At the r²SCAN-L level, rhombohedral Sn3CuAg2 (space group R-3c) (remark: doubtful: it includes the strain energy of another functional's geometry) shows an energy of mixing from SnCu and SnAg in the P63/mmc structure of 29.89 meV/atom.